{"compound": "Cs6Te14Ti7", "space_group": "R-3", "system": "double counting: fixed, bands: r2scan, kelvin: 600", "method": "r2SCAN+DMFT at 600 K with a fixed double counting, paramagnetic", "paramagnet's gap by DMFT [eV]": 0.0, "paramagnet's largest lasting local moment along one axis by DMFT [μB]": 0.76, "largest instantaneous local moment along one axis by DMFT [μB]": 1.59}
{"compound": "B5Fe3Mn", "space_group": "Cmcm", "system": "double counting: fixed, kelvin: 600", "method": "r2SCAN+DMFT at 600 K with a fixed double counting, paramagnetic", "paramagnet's gap by DMFT [eV]": 0.0}
{"compound": "CoRh2", "space_group": "Immm", "system": "double counting: fixed, bands: pbesol, kelvin: 600", "method": "PBEsol+DMFT at 600 K with a fixed double counting, paramagnetic", "paramagnet's gap by DMFT [eV]": 0.0, "mass enhancement by DMFT": 1.80, "electronic heat capacity coefficient γ by DMFT, per formula unit [mJ/(mol K²)]": 23.0, "paramagnet's largest lasting local moment along one axis by DMFT [μB]": 0.90, "largest instantaneous local moment along one axis by DMFT [μB]": 1.72}
{"compound": "CCo2Cr3Si", "space_group": "Fd-3m", "system": "double counting: fixed, bands: r2scan, kelvin: 600", "method": "r2SCAN+DMFT at 600 K with a fixed double counting, paramagnetic", "paramagnet's gap by DMFT [eV]": 0.0, "paramagnet's largest lasting local moment along one axis by DMFT [μB]": 0.58, "largest instantaneous local moment along one axis by DMFT [μB]": 2.04}
{"compound": "Fe3Rh4Sn4Ti4", "space_group": "P-43m", "system": "double counting: fixed, bands: r2scan, kelvin: 600", "method": "r2SCAN+DMFT at 600 K with a fixed double counting, paramagnetic", "paramagnet's gap by DMFT [eV]": 0.0, "paramagnet's largest lasting local moment along one axis by DMFT [μB]": 1.08, "largest instantaneous local moment along one axis by DMFT [μB]": 1.91}
{"compound": "Ti2MoFe6", "space_group": "P63/mmc", "method": "PBEsol+DMFT at 600 K with a fixed double counting, paramagnetic", "paramagnet's gap by DMFT [eV]": 0.0, "mass enhancement by DMFT": 1.97, "electronic heat capacity coefficient γ by DMFT, per formula unit [mJ/(mol K²)]": 90.5, "largest instantaneous local moment along one axis by DMFT [μB]": 2.01, "paramagnet's largest lasting local moment along one axis by DMFT [μB]": 0.86}
{"compound": "C4GeMn8Pr4Si3", "space_group": "P4mm", "method": "r2SCAN+DMFT at 600 K with a fixed double counting, paramagnetic", "remark": "4f levels left out; 4f moments left out", "paramagnet's gap by DMFT [eV]": 0.0, "lasting local moment by DMFT [μB]": 1.67}
{"compound": "MnRh2Sc2Ti", "space_group": "P-3m1", "system": "double counting: fixed, bands: r2scan, kelvin: 600", "method": "r2SCAN+DMFT at 600 K with a fixed double counting, paramagnetic", "paramagnet's gap by DMFT [eV]": 0.0, "paramagnet's largest lasting local moment along one axis by DMFT [μB]": 0.98, "largest instantaneous local moment along one axis by DMFT [μB]": 2.01}